Calculated properties

HSE06 hybrid DFT predicts that a neutral Sr vacancy in SrPdIn (P31m) (simulation box of 27 atoms) has a density of states within about 0.4 eV of the Fermi level of 0.450 states/eV per atom.